BiSb3SeTe5 in Pm by r²SCAN+D3(BJ) => formation enthalpy -0.2 eV atom⁻¹
CsNaTiO3 in Cmcm, S substituting for O (6-fold site), 1 in 18 by r²SCAN+D3(BJ)-ATM (remark: doubtful: it relaxed to a cell whose proportions differ from the given one's by over 8%) => energy of substitution 2.9 eV
A15 SnMo3 in Pm-3n, Mn incorporated on the Mo sublattice, 1 in every 24 substituted by HSEsol (remark: doubtful) => total spin moment per cell 3.204 μB
Al5GaP2As4 in P3m1, neutral vacancy on the Al sublattice (site 4 of 5), 48-atom simulation cell, with respect to the elemental phases by r²SCAN+D3(BJ)-ATM (remark: doubtful: it includes the strain energy of another functional's geometry) => formation energy E_f 5.0 eV